r2SCAN+D3(BJ)-ATM predicts that a neutral H_i center in Y2O2Te (yttrium oxytelluride) [I4/mmm] (25-atom cell, from the pure elements) has an energy of formation of 1.4 eV.

HSE06 gives a (100)-oriented surface of ZnCdO2 [Pna2_1] (8.8 Å film) an E_surf of 0.8 J/m2.

HSE06 predicts that the (001) surface of CaPtSi [P213] (6.3 Å film) has a DOS within ~0.2 eV of EF of 0.402 states/eV per atom.

r2SCAN gives a neutral Ni_Co center (site 1 of 3) in NiCo3La2Si4 [P-4m2] (30-atom cell, from the pure elements) an energy of formation of -0.4 eV.